MgCd₂Te₃ (010) surface [Imm2], 13.7-Å-thick slab / DFT-PBEsol / ionization potential: 5.54 eV
GaAl₂P₃ (010) surface [Imm2], 17.4-Å-thick slab / PBE+D3(BJ) / ionization potential: 5.54 eV
tetragonal LaVO4 [I41/amd], (100) surface, 11.3 Å film / DFT-r2SCAN / ionization potential: 7.31 eV
B2 KI (110) surface, 12.3-Å-thick slab / PBE0@PBE / ionization potential: 6.12 eV [experimental value: KI (Fm-3m): ionisation energy 7.19 eV (photoelectric threshold)]
SiGe₅ (100) surface [I4̄m2], film thickness: 4.0 Å, termination: H / DFT-r2SCAN / ionization potential: 5.06 eV
wurtzite InP (101̄0) surface, 10.7-Å-thick slab / DFT-r2SCAN / ionization potential: 5.36 eV [experimental value: InP (F-43m): ionisation energy 5.7 eV (sum of gap and electron affinity)]
vacancy-ordered double perovskite Cs₂SnBr₆ (111) surface, 18.7-Å-thick slab / vdW-DF-cx / ionization potential: 6.01 eV
AgCl (101̄0) surface [P6₃mc], 3.6-Å-thick slab / RPBE+D3 / ionization potential: 5.25 eV [experimental value: AgCl (Fm-3m): ionisation energy 6 eV (photoemission threshold)]
HfSn₂S₄Se₂ [Cm], 2D form, 1 ML / PBE+D3(BJ) (remark: doubtful) / ionization potential: 6.33 eV
Bi3SbTe6 [Cm], sheet, 2 layers / PBE+D3(BJ) (remark: doubtful) / ionization potential: 4.90 eV
Sb₂S₃, 2D form / DFT (LDA) / ionization potential: 5.50 eV
lautite (CuAsS), (010) surface plane, 5.6-Å-thick slab / DFT-r2SCAN / ionization potential: 5.07 eV